First-principles data

Task: estimate the r2SCAN result for OPRuY in #129 (+1% (001) biaxial strain, out-of-plane dimension fixed).
Answer: mean NN distance 2.288 Å, distance from ruthenium to the closest atom in its first coordination shell 2.316 Å and maximum distance from Ru to its first-shell neighbors 2.316 Å

Q: What does r2SCAN give for MgPb4SeTe4 in #139 (using the Pb4CdSeTe4 cell parameters)?
A: The mean NN distance is 2.987 Å and the average nearest-neighbor distance at the 6-coordinate Mg site is 3.107 Å.

Q: What does HSE06 give for La2NbO8Ta in #3 (+2.25% [100]/[010] shear strain)?
A: The mean NN distance is 1.993 Å, the distance from niobium to the closest atom in its first coordination shell is 1.838 Å and the maximum distance from Nb to its first-shell neighbors is 2.267 Å.

Q: What does r2SCAN give for MgZn3S3Te in P3m1 (+4.5% shear strain between [0001] and [1-100])?
A: The mean NN distance is 2.381 Å, the distance from sulfur to the closest atom in its first coordination shell is 2.321 Å and the maximum distance from S to its first-shell neighbors is 2.457 Å.

Q: What does r2SCAN give for CoGaOsZr in #216 (using the ZrFeCoGa cell parameters)?
A: The mean NN distance is 2.595 Å and the average nearest-neighbor distance at the 8-coordinate Os site is 2.595 Å.

Q: What does rVV10 give for S3V in #2 (+4.5% [100]/[010] shear strain)?
A: The mean NN distance is 2.224 Å, the distance from vanadium to the closest atom in its first coordination shell is 2.426 Å and the maximum distance from V to its first-shell neighbors is 2.630 Å.

Q: What does r2SCAN give for InAlPSb in P21/m (+2% biaxial strain in the (001) plane, other dimensions held)?
A: The mean NN distance is 2.598 Å, the distance from aluminum to the closest atom in its first coordination shell is 2.403 Å and the maximum distance from Al to its first-shell neighbors is 2.580 Å.

Q: What does r²SCAN+D3(BJ) give for TiTa2NbS8 in P2/m (+3.6% shear strain between [100] and [001])?
A: The mean NN distance is 2.447 Å, the distance from niobium to the closest atom in its first coordination shell is 2.477 Å and the maximum distance from Nb to its first-shell neighbors is 2.477 Å.

Task: estimate the r2SCAN result for La4N4NiPd in #65 (+3.6% (001) biaxial strain, out-of-plane dimension fixed).
Answer: mean NN distance 2.217 Å, distance from palladium to the closest atom in its first coordination shell 2.140 Å and maximum distance from Pd to its first-shell neighbors 2.140 Å

Task: estimate the r2SCAN result for In3Al2P5 in C2/m (+2.4% biaxial strain in the (001) plane, other dimensions held).
Answer: mean NN distance 2.630 Å, distance from aluminum to the closest atom in its first coordination shell 2.563 Å and maximum distance from Al to its first-shell neighbors 2.649 Å

Task: estimate the r²SCAN+D3(BJ) result for C2CuN3 in #63 (+2.4% [001]/[100] shear strain).
Answer: mean NN distance 1.293 Å, distance from copper to the closest atom in its first coordination shell 1.797 Å and maximum distance from Cu to its first-shell neighbors 1.797 Å

Task: estimate the r2SCAN result for Ga2Al2BP5 in R3m (on the lattice of Ga2Al2BAs5).
Answer: mean NN distance 2.323 Å and mean radius of the first coordination shell around the phosphorus site 2.389 Å

Q: What does r2SCAN give for C12Y in #225 (using the YB12 cell parameters)?
A: The mean NN distance is 1.581 Å and the average nearest-neighbor distance at the 5-coordinate C site is 1.822 Å.

Task: estimate the r2SCAN result for Ni4AsN7 in R3 (on the lattice of Pd4AsN7).
Answer: mean NN distance 1.557 Å and average nearest-neighbor distance at the 6-coordinate Ni site 2.289 Å

Q: What does r2SCAN give for CdMg3O6Pb in #160 (using the Mg3CdSnO6 cell parameters)?
A: The mean NN distance is 2.005 Å and the average nearest-neighbor distance at the 5-coordinate Pb site is 2.158 Å.

Q: What does PBEsol give for Fe7Mn in #139 (+5.4% [100]/[001] shear strain)?
A: The mean NN distance is 2.346 Å, the distance from iron to the closest atom in its first coordination shell is 2.343 Å and the maximum distance from Fe to its first-shell neighbors is 2.485 Å.

Q: What does r2SCAN give for AsCuZn in #186 (-4.5% (11-20) biaxial strain, out-of-plane dimension fixed)?
A: The mean NN distance is 2.339 Å, the distance from arsenic to the closest atom in its first coordination shell is 2.332 Å and the maximum distance from As to its first-shell neighbors is 2.621 Å.

Task: estimate the r2SCAN result for B2 RuAl in Pm-3m (+3% shear strain between [001] and [110]).
Answer: mean NN distance 2.546 Å, distance from ruthenium to the closest atom in its first coordination shell 2.546 Å and maximum distance from Ru to its first-shell neighbors 2.619 Å

Q: What does HSE06 give for Ag2Al2S3Te in #5 (uniaxially strained by +1.6% along [001], zero transverse strain)?
A: The mean NN distance is 2.392 Å, the distance from aluminum to the closest atom in its first coordination shell is 2.270 Å and the maximum distance from Al to its first-shell neighbors is 2.278 Å.

Q: What does r²SCAN+D3(BJ) give for high-temperature CCuN (using the AgCN cell parameters)?
A: The mean NN distance is 1.449 Å and the average nearest-neighbor distance at the 2-coordinate Cu site is 2.027 Å.

Task: estimate the r2SCAN result for Mo2RhCu5 in Amm2 (on the lattice of Mo2RhCo5).
Answer: mean NN distance 2.488 Å and average nearest-neighbor distance at the 12-coordinate Cu site 2.562 Å

Q: What does PBEsol give for BaCoSeSO8 in Cm (spins 120° spiral)?
A: The mean NN distance is 1.703 Å.

Q: What does r²SCAN+D3(BJ) give for HfNbPtS6 in #156 (uniaxially strained by +2% along [11-20], zero transverse strain)?
A: The mean NN distance is 2.464 Å, the distance from hafnium to the closest atom in its first coordination shell is 2.510 Å and the maximum distance from Hf to its first-shell neighbors is 2.524 Å.

Task: estimate the PBEsol result for Co2MoRu in #139 (using the TaRuCo2 cell parameters).
Answer: mean NN distance 2.607 Å and average nearest-neighbor distance at the 12-coordinate Mo site 2.608 Å

Task: estimate the HSE06 result for AlNaS2 in #166 (using the AgAlS2 cell parameters).
Answer: mean NN distance 2.393 Å and average nearest-neighbor distance at the 2-coordinate Na site 2.408 Å

Task: estimate the r²SCAN+rVV10 result for Mo2Te6W in #12 (+2.4% (001) biaxial strain, out-of-plane dimension fixed).
Answer: mean NN distance 2.687 Å, distance from molybdenum to the closest atom in its first coordination shell 2.593 Å and maximum distance from Mo to its first-shell neighbors 3.149 Å

Task: estimate the r2SCAN result for Ag6CuNi3Ru6 in #42 (+4.5% [001]/[100] shear strain).
Answer: mean NN distance 2.587 Å, distance from copper to the closest atom in its first coordination shell 2.627 Å and maximum distance from Cu to its first-shell neighbors 2.961 Å

Task: estimate the r2SCAN result for CuSn2Te3 in #71 (uniaxially strained by +3.6% along [100], zero transverse strain).
Answer: mean NN distance 2.990 Å, distance from tin to the closest atom in its first coordination shell 3.107 Å and maximum distance from Sn to its first-shell neighbors 3.167 Å

Task: estimate the r2SCAN result for Co5RuW2 in #38 (uniaxially strained by +3% along [010], zero transverse strain).
Answer: mean NN distance 2.518 Å, distance from tungsten to the closest atom in its first coordination shell 2.515 Å and maximum distance from W to its first-shell neighbors 2.670 Å

Q: What does PBEsol give for N2O6Zn in #205 (uniaxially strained by -2.4% along [110], zero transverse strain)?
A: The mean NN distance is 1.350 Å, the distance from oxygen to the closest atom in its first coordination shell is 1.257 Å and the maximum distance from O to its first-shell neighbors is 1.259 Å.

Q: What does r2SCAN give for Ba3NaO9Ta2 in #164 (+1.8% [1-100]/[11-20] shear strain)?
A: The mean NN distance is 2.168 Å, the distance from sodium to the closest atom in its first coordination shell is 2.253 Å and the maximum distance from Na to its first-shell neighbors is 2.289 Å.

Task: estimate the r2SCAN result for Ba2O4Tc in #139 (using the Sr2TcO4 cell parameters).
Answer: mean NN distance 2.123 Å and average nearest-neighbor distance at the 9-coordinate Ba site 2.700 Å